DFT results

Compound, Method, Remark, Standard deviation of the transition level ε(-1/-2) over void-adjacent sites [eV]
(O2)_i in amorphous In–Ga–Zn–O (In:Ga:Zn = 2:1:3), HISS, "a learned potential made the glass; not checked against measurements, and a related check on crystals missed", 0.39